DFT results

Q: What does r²SCAN+rVV10 give for Ce4Pd3Bi8 [P-4m2]?
A: The net magnetic moment is 0.00 μB per atom.

Q: What does r²SCAN+rVV10 give for HfIn2I6 [R-3]?
A: The net magnetic moment is 0.00 μB per atom.

Task: estimate the DFT-PBEsol result for OsSc32Sb31 [Im-3m].
Answer: net magnetic moment 0.00 μB per atom

Task: estimate the r²SCAN+rVV10 result for NbSeCl3 [P2/c].
Answer: net magnetic moment 0.00 μB per atom

Q: What does DFT-r2SCAN give for CuZnAuSiTeSe2S [P21]?
A: The net magnetic moment is 0.00 μB per atom.

Task: estimate the DFT-r2SCAN result for Mo4N3 [P63/mmc].
Answer: net magnetic moment 0.00 μB per atom

Task: estimate the DFT-r2SCAN result for Ir2Zr2Ca [P4/mbm].
Answer: net magnetic moment 0.00 μB per atom

Task: estimate the DFT-r2SCAN result for Al3V2 [P4/m].
Answer: net magnetic moment 0.00 μB per atom

Task: estimate the DFT-r2SCAN result for TiMn2Al5 [I4/mmm].
Answer: net magnetic moment 0.69 μB per atom

Q: What does optB86b-vdW give for BiAsTeSe2 [R3m]?
A: The net magnetic moment is 0.00 μB per atom.

Q: What does DFT-r2SCAN give for Al2Ag10Ca [C2/m]?
A: The net magnetic moment is 0.00 μB per atom.

Q: What does optB86b-vdW give for Mn3N [P6322]?
A: The net magnetic moment is 0.00 μB per atom.

Task: estimate the DFT-r2SCAN result for SrCaYRuO6 [P21].
Answer: net magnetic moment 0.00 μB per atom

Q: What does r²SCANh give for Al2CuAgTe4 [I-4]?
A: The net magnetic moment is 0.00 μB per atom.

Task: estimate the DFT-r2SCAN result for Sc3TaO6 [Ia-3].
Answer: net magnetic moment 0.00 μB per atom

Task: estimate the DFT-r2SCAN result for NiCaSi2 [Cmcm].
Answer: net magnetic moment 0.00 μB per atom

Q: What does r²SCAN+rVV10 give for In2Ag2Te3Se [C2]?
A: The net magnetic moment is 0.00 μB per atom.

Q: What does r²SCANh give for sulvanite-type TaCu3Se4?
A: The net magnetic moment is 0.00 μB per atom.

Q: What does DFT-PBEsol give for HfCaSb2 [R-3m]?
A: The net magnetic moment is 0.00 μB per atom.

Task: estimate the r²SCAN+D4 result for NdTe5 [Pnma] (remark: 4f moments left out).
Answer: net magnetic moment 0.00 μB per atom

Q: What does DFT-r2SCAN give for InBaAs [P4/nmm]?
A: The net magnetic moment is 0.00 μB per atom.

Task: estimate the r²SCAN+rVV10 result for GaSb [I4/mmm].
Answer: net magnetic moment 0.00 μB per atom

Q: What does HSE06+D3 give for K2GeAs2 [Ibam]?
A: The net magnetic moment is 0.00 μB per atom.

Q: What does DFT-PBEsol give for Ga5La3O12 [Ia-3d]?
A: The net magnetic moment is 0.00 μB per atom.